First-principles data

compound; space group; system; method; remark; result
Ga3Ag2CuY3; #189; -; PET-MAD-S 1.6 (machine-learned potential); -; volume 20.2 Å³/atom
Ti3IrCo2; P-3m1; +2% uniaxial strain along [1-100]; GGA-PBEsol; -; magnetic moment 0.38 μB/atom
CoAg2GeSe4; #31; -; r²SCAN; not the ground state; formation energy -0.25 eV/atom
SrGe2I6; #12; +1% (001) biaxial strain; r²SCAN+rVV10; doubtful; hole mass (harmonic mean over directions) 0.861 m_e
Cr3Sn; Pm-3n; -; r²SCAN; -; "density of states within about 0.2 eV of the Fermi level 0.934 states/eV per atom; elastic constant C44 90.06 GPa"
Ti3TaSi4C8; #160; pressure: 2 GPa; HSE; -; volume 11.7 Å³/atom
CuPbSeF; #129; -; GW (G0W0 from HSE06); -; calculated band gap 1.48 eV
Cu3SrGe4O12; #204; -; GGA-PBEsol; doubtful: two programs disagree under PBEsol; "elastic constant C11 385.4 GPa; Poisson's ratio (Hill average) 0.254; longitudinal speed of sound in a polycrystal 7.579 km/s"
Cd3Pb3SSe5; #156; -; PET-OMat-S (machine-learned potential); -; volume 34.0 Å³/atom
SnVTiTaS8; #10; -; r²SCAN+D3(BJ); -; magnetic moment 0.16 μB/atom
VLuF6; #225; -; r²SCAN+SOC; -; magnetic moment 0.25 μB/atom
VCu3; Pmmn; -; PBEsol+SOC; -; density of states within about 0.2 eV of the Fermi level 0.550 states/eV per atom